Simulation summary

crystal  symmetry  functional  formation energy [eV per atom]
Cs2OsI6  I4/mmm  r²SCAN  -0.81